Computed values

With WC, we obtain for Ni3Ti-type TiPd3 a near-Fermi-level density of states (DOS, window half-width ≈ 0.4 eV) of 0.491 states/eV per atom. With HSE06 hybrid DFT, we obtain for Bi2 Pd4 Sb2 Sr3 (P-3m1, trigonal) a near-Fermi-level density of states (DOS, window half-width ≈ 0.4 eV) of 0.264 states/eV per atom. With GGA-PBEsol, we obtain for Mo substituting for Ti (site 1 of 7) in Ti7WC6N2 (Pm) (1 in 14) a near-Fermi-level density of states (DOS, window half-width ≈ 0.4 eV) of 0.332 states/eV per atom. With HSE12s, we obtain for Cs1 F6 Hg1 Li1 (P312, trigonal) (remark: doubtful: the cells may differ in a second way, such as a distortion that only some of them made, so their differences needn't come from the stated change) a near-Fermi-level density of states (DOS, window half-width ≈ 0.4 eV) of 0.590 states/eV per atom. With MS-B86bl, we obtain for a neutral vacancy on the Mo sublattice in Mo1 Sn2 (I4/mcm, tetragonal) (periodic cell with 24 atoms) a near-Fermi-level density of states (DOS, window half-width ≈ 0.4 eV) of 0.581 states/eV per atom. Calculations on In at the Sn position in zeta′-Au5Sn (substituted fraction x = 1/4) with HSE06 hybrid DFT yield a near-Fermi-level density of states (DOS, window half-width ≈ 0.4 eV) of 0.237 states/eV per atom. Calculations on a neutral vacancy on the Si sublattice (14-fold site) in Ni2 Si2 Ta1 Ti1 (Amm2, orthorhombic) (periodic cell with 24 atoms) with HSEsol yield a near-Fermi-level density of states (DOS, window half-width ≈ 0.4 eV) of 0.454 states/eV per atom. With HSE06 hybrid DFT, we obtain for I substituting for S in Sc4PSe2S (P2/m) (1 in 4) a near-Fermi-level density of states (DOS, window half-width ≈ 0.4 eV) of 0.375 states/eV per atom. Calculations on Zr10Mo10BC14 (P1) with vdW-DF2 yield a near-Fermi-level density of states (DOS, window half-width ≈ 0.4 eV) of 0.468 states/eV per atom. With OFR2, we obtain for a neutral vacancy on the N sublattice (next to 3 Hf and 3 Zr) in Hf1 N2 Sn2 Zr3 (P3m1, trigonal) (periodic cell with 32 atoms) a near-Fermi-level density of states (DOS, window half-width ≈ 0.4 eV) of 0.502 states/eV per atom. With r2SCAN meta-GGA, we obtain for Ti at the W position (next to 6 V and 2 W) in V3 W5 (Im-3m, cubic) (substituted fraction x = 1/20) a near-Fermi-level density of states (DOS, window half-width ≈ 0.4 eV) of 0.758 states/eV per atom. Calculations on a neutral C interstitial in V3C (Pmmn) (32-atom cell) with GAM yield a near-Fermi-level density of states (DOS, window half-width ≈ 0.4 eV) of 0.636 states/eV per atom. With HSE06 hybrid DFT, we obtain for Ir2Ni4In2C (P4/mmm) a near-Fermi-level density of states (DOS, window half-width ≈ 0.4 eV) of 0.242 states/eV per atom. Calculations on Ta at the Zr position (6-fold site) in C3 P1 Zr4 (P63/mmc, hexagonal) (substituted fraction x = 1/24) with GGA-PBEsol yield a near-Fermi-level density of states (DOS, window half-width ≈ 0.4 eV) of 0.239 states/eV per atom. Calculations on Al5 Ti1 Zn2 (P-1, triclinic) with r2SCAN meta-GGA yield a near-Fermi-level density of states (DOS, window half-width ≈ 0.4 eV) of 0.322 states/eV per atom. Calculations on Ni4Cu3Zn (I4/mmm) with r2SCAN meta-GGA yield a near-Fermi-level density of states (DOS, window half-width ≈ 0.4 eV) of 1.308 states/eV per atom.